Simulation summary

compound	symmetry	system	theory	remark	result
Si(100)-p(2×2) (clean, buckled dimers)	-	band of the Si-Cl stretch of Cl bonded to Si (one mode per cell) at the reacting site before the step HfCl3* → HfCl2* + Cl* (earlier: HfCl4 dissociates at its bond to Cl), supercell cross-section 1.2 nm²	PBEsol	-	harmonic wavenumber 520 cm-1
α-cristobalite SiO₂(101) surface with 4.9 single silanol groups per nm²	-	band of the O-H stretch of weakly hydrogen-bonded OH bonded to Si (the higher in wavenumber of 2 such; 2 modes per cell) at the reacting site before the step O-SiMe3* + AlMe3 → O-AlMe2* + SiMe4 (earlier: SiMe3(NMe2) binds at O-H and loses NMe2 as HNMe2), supercell cross-section 1.6 nm²	PBEsol	such values missed their lab check in r2SCAN+rVV10	harmonic wavenumber (intensity-weighted mean) 3574 cm-1
clean (110) surface of molybdenum	-	band of the symmetric Mo-C stretch of CH3 bonded to three Mo (one mode per cell) at the reacting site after the step OMe* → O* + CH3* (earlier: OMe is adsorbed alone), supercell cross-section 1.1 nm²	rev-vdW-DF2	such values missed their lab check in r2SCAN+rVV10; the product may have lower forms	harmonic wavenumber 405 cm-1
β-Si3N4(0001) with 6.0 NH2 and 6.0 NH per nm²	-	band of the torsion of NH2 bonded to Hf (mixed with the wag of NH2 bonded to Hf; one mode per cell) at the reacting site before the step N-HfCl(NH2)2* + NH3 → N-Hf(NH2)3* + HCl (earlier: HfCl4 binds at N-H and loses Cl as HCl, then NH3 replaces the grafted group's Cl with NH2, releasing HCl (twice)), 1.5 nm² cell	PBEsol	such values missed their lab check in r2SCAN+rVV10; less sure, as it couples to atoms that were held	harmonic wavenumber 467 cm-1
cubic gallium phosphide	-	pair made of O on the P site and N on the P site, charge -1, C1 symmetry, local vibrational mode: the 4th highest of 5	r²SCAN	the cell may be too small	harmonic wavenumber 451 cm-1; harmonic wavenumber (¹⁸O in place of ¹⁶O at the defect's O) 450 cm-1; harmonic wavenumber (¹⁵N in place of ¹⁴N at the defect's N) 439 cm-1
a-InGaZnO₄ terminated by OH at an areal density of 6.9 nm⁻²	-	band of the antisymmetric deformation of CH3 bonded to Sn (4 modes per cell) at the reacting site after the step O-SnMe3* + H2O → O-SnMe2(OH)* + CH4 (earlier: SnMe4 binds at O-H and loses Me as CH4), supercell cross-section 1.2 nm²	rev-vdW-DF2	such values missed their lab check in r2SCAN+rVV10; one small patch, and a learned potential made the glass; the product may have lower forms	harmonic wavenumber (intensity-weighted mean) 1400 cm-1
rhombohedral lanthanum aluminate	#167	pair made of the H interstitial and Sr on the La site, charge 0, C1 symmetry, local vibrational mode: the highest of 3, mainly a stretch of O-H	RPBE at r²SCAN's lattice	rough, as the stretch pulls hard on its neighbours	harmonic wavenumber 3175 cm-1
hydroxylated α-Al2O3(0001), with 15.3 bridging OH per nm²	-	band of the antisymmetric deformation of CH3 bonded to C (mixed with the scissor of CH2 bonded to two C; 2 modes per cell) at the reacting site after the step O-H* + Si(nPr)Cl3 → O-Si(nPr)Cl2* + HCl, 1.4 nm² cell	r²SCAN+rVV10	such values missed their lab check in r2SCAN+rVV10; the product may have lower forms	harmonic wavenumber (intensity-weighted mean) 1486 cm-1; harmonic wavenumber with D in place of H 1071 cm-1
bare Ru(0001)	-	band of the antisymmetric W-F stretch of F bonded to Ru and W (the lower in wavenumber of 2 such; one mode per cell) at the reacting site before the step WF5* → WF4* + F* (earlier: WF6 dissociates at its bond to F), 1.0 nm² cell	PBEsol	such values missed their lab check in r2SCAN+rVV10	harmonic wavenumber 402 cm-1
hydroxylated monoclinic HfO2(-111), with 2.3 terminal OH and 2.3 bridging OH per nm²	-	band of the O-H stretch of hydrogen-bonded OH bonded to two Hf (the lower in wavenumber of 2 such; one mode per cell) at the reacting site after the step O-H* + Si(nPr)Cl3 → O-Si(nPr)Cl2* + HCl, 1.3 nm² cell	rev-vdW-DF2	such values missed their lab check in r2SCAN+rVV10; the product may have lower forms	harmonic wavenumber 3085 cm-1